Simulation summary

Calculations on a surface Mo atom (bonded to 2 O, H and 10 Mo; 1.1 Å below the adsorbate-free surface's top heavy atom; one of 3 alike) beside reacted trisilylamine (split into H6NSi3 (on Mo and O) and 3 × H (on Mo)) on Mo(110), with half a layer of O in threefold hollows (2×1) (coverage 0.89 per nm²) with r2SCAN ΔSCF on r2SCAN+rVV10 geometries (remark: its lab check passed, but had no case like this; other products may be lower) yield a core-level Mo 3d5/2 binding energy (from the Fermi level, calibrated to one measured line) of 228.32 eV, a core-level Mo 3d5/2 binding-energy shift (relative to the substrate's own line) of 0.42 eV, an initial-state part of the Mo 3d5/2 shift (relative to the substrate's own line) of 0.51 eV and a final-state (screening) part of the Mo 3d5/2 shift (relative to the substrate's own line) of -0.09 eV.

Calculations on migration of the Ca(In)–Va(In) pair in c-In2O3 (path: the lowest for long-range travel, charge -4) with HSE06 (remark: the pair may not be bound; a rival form or path lies close; not checked against measurements) yield a migration volume (positive if pressure raises the barrier) of -0.2 Å³, a slope of the migration barrier with tensile biaxial strain in the (001) plane (minimum over orientations) of -70 meV/%, a slope of the migration barrier with tensile biaxial strain in the (001) plane (maximum over orientations) of 103 meV/%, a slope of the migration barrier with tensile strain under uniaxial stress along [110] (minimum over orientations) of -32 meV/% and a slope of the migration barrier with tensile strain under uniaxial stress along [110] (maximum over orientations) of 102 meV/%.

With ωB97M-V//ωB97X-D3(BJ), we obtain for the gas-phase dissociative ionization e⁻ + RhCp(CNMe) → Rh(CNMe)⁺ + Cp + 2 e⁻ (CNMe: methyl isocyanide) (remark: not checked against measurements; a ground state's spin is unsure) a thermochemical threshold energy at 0 K of 9.27 eV.

With HSE06, we obtain for an N atom (bonded to 3 Si at 1.75 to 1.78 Å; 3.4 Å from the defect's centre; 2.1 Å into the amorphous SiO2 from the interface) at a Si dangling bond (backed by three Si, a centre of the Pb family) (charge 0; spin moment 1 μB; 1.0 Å into the Si from the interface) in a stack of N-incorporated SiO2 on Si(001) (remark: one small model of the interface) an intrinsic-atomic-orbital (IAO) charge of N (ground state) of -1.10 e.

With r2SCAN ΔSCF on r2SCAN+rVV10 geometries, we obtain for an O atom (bonded to H and C, and to Ru of the surface) of intact adsorbed EtCOOH on clean (110)-oriented RuAl surface (coverage 1.00 per nm²) (remark: not checked against measurements) a core-level O 1s binding-energy shift (relative to O bonded to H and C in gaseous EtCOOH, after adding the adsorbate-free surface's work function) of -2.07 eV, an initial-state part of the O 1s shift (relative to O bonded to H and C in gaseous EtCOOH, after adding the adsorbate-free surface's work function) of 1.08 eV and a final-state (screening) part of the O 1s shift (relative to O bonded to H and C in gaseous EtCOOH, after adding the adsorbate-free surface's work function) of -3.15 eV.

With PBEsol, we obtain for cubic LuRh3C [Pm-3m, no. 221] (r2SCAN structure) a mean Fermi velocity of 4.87 ×10⁵ m/s.

Calculations on the band of the wag of CH2 bonded to two C (one mode per cell) at the reacting site after the step O-H* + Si(nPr)(OMe)3 → O-Si(nPr)(OMe)2* + MeOH on (101) surface of α-cristobalite SiO2 with 4.9 Q³ silanols/nm² (1.6 nm² cell) with r2SCAN+rVV10 (remark: such values missed their lab check in r2SCAN+rVV10; the product may have lower forms) yield a harmonic wavenumber of 1359 cm-1.

With LAK on r2SCAN geometries, we obtain for an O atom (bonded to 1 In and 2 Zn; 3.43 Å from the defect) at an O vacancy (charge 0; the missing O was bonded to 2 In and 1 Zn; nearest metals In at 2.1 Å, In at 2.2 Å, Zn at 2.5 Å, Zn at 2.8 Å and Zn at 3.6 Å) in InGaZnO4 (amorphous, low density, 4.75 g/cm³) (remark: such values missed their lab check; a learned potential made the glass) a quadrupole coupling C_Q of ¹⁷O of 4.88 MHz.